Computed values

Crystal; Space group; System; Theory; Remark; Result
Nb2O5; Cmmm; +2% uniaxial strain along [001]; PBEsol; -; "hole mass (harmonic mean over directions) 2.107 m_e; energy relative to the unstrained cell 10.51 meV/atom; uniaxial stress, positive in tension 12.02 GPa"
SnGe4SiN8; Pm; -1.6% uniaxial strain along [100]; PBEsol; doubtful; hole mass (harmonic mean over directions) 8.151 m_e
CsRbCu2Hf2N4; I-42m; +0.5% biaxial strain in the (001) plane; PBE; doubtful: the gap is so narrow that the bands may be inverted; hole mass (harmonic mean over directions) 1.528 m_e
ordered W0.75Mo0.25O3; Pmm2; +2.25% biaxial strain in the (001) plane, other dimensions held; PBE; doubtful; hole mass (harmonic mean over directions) 1.789 m_e
Zr3GeO8; Amm2; -; PBE; doubtful; hole mass (harmonic mean over directions) 1.837 m_e
barium titanium tin oxide Ba2TiSnO6; P4/mmm; +2.4% uniaxial strain along [001]; PBE; doubtful; hole mass (harmonic mean over directions) 1.171 m_e
gallium aluminum arsenide GaAl5As6; Pmm2; -3% biaxial strain in the (001) plane; PBE; -; "hole mass (harmonic mean over directions) 0.325 m_e; energy relative to the unstrained cell 15.17 meV/atom; mean in-plane stress, positive in tension -3.543 GPa"
cubic spinel cadmium indium oxide; -; +2.4% biaxial strain in the (001) plane; AM05; doubtful; hole mass (harmonic mean over directions) 3.008 m_e
gallium scandium aluminum oxide GaScAl2O6; R3; +0.8% biaxial strain in the (11-20) plane; PBE; doubtful; hole mass (harmonic mean over directions) 1.691 m_e
Ce2ZrO6; P-3m1; -; BLYP+U; doubtful; hole mass (harmonic mean over directions) 2.504 m_e
ordered W0.5Mo0.5S2; -; atomically thin sheet, +1.5% uniaxial strain in its plane, at right angles to a shortest lattice vector; PBEsol; doubtful; hole mass (harmonic mean over directions) 0.473 m_e
cesium telluride Cs2Te3; Cmc21; -; PBEsol; -; "hole mass (harmonic mean over directions) 0.558 m_e; shear modulus (Hill average) 8.79 GPa; Young's modulus (Hill average) 22.05 GPa; Poisson's ratio (Hill average) 0.255; longitudinal speed of sound in a polycrystal 2.297 km/s"
BiMnS3; C2/m; +0.75% biaxial strain in the (010) plane; LDA; doubtful; hole mass (harmonic mean over directions) 0.675 m_e
Mg2Br3F; -; sheet; r²SCAN; -; hole mass (harmonic mean over directions) 0.656 m_e
scandium indium aluminum nitride ScInAlN3; Imm2; -; r²SCAN; -; hole mass (harmonic mean over directions) 0.548 m_e
W2Mo2Se7Te; P3m1; -; WC; -; hole mass (harmonic mean over directions) 1.212 m_e
double perovskite cesium sodium indium chloride; -; -1.6% biaxial strain in the (001) plane; optB88-vdW; doubtful; hole mass (harmonic mean over directions) 1.539 m_e
scandium gallium aluminum oxide Sc2GaAlO6; Cm; +0.75% uniaxial strain along [100]; optB88-vdW; doubtful; hole mass (harmonic mean over directions) 2.215 m_e
ZrTiCo2As2; P-4m2; -; r²SCAN; -; hole mass (harmonic mean over directions) 1.071 m_e
Re3S4Cl; P-1; -; PBE+D3(BJ); -; hole mass (harmonic mean over directions) 0.734 m_e
ScYAl2O6; R3; -; PBE; doubtful; hole mass (harmonic mean over directions) 2.250 m_e
Zn2SnGeO6; R3; -; PBEsol; doubtful; hole mass (harmonic mean over directions) 2.403 m_e
LiTaO3; R-3c; -; r²SCAN; -; hole mass (harmonic mean over directions) 1.728 m_e
LaBiAl2O6; P42/mcm; -3% biaxial strain in the (001) plane, other dimensions held; r²SCAN+D3(BJ); -; "hole mass (harmonic mean over directions) 0.595 m_e; energy relative to the unstrained cell 33.09 meV/atom; mean in-plane stress, positive in tension -17.46 GPa"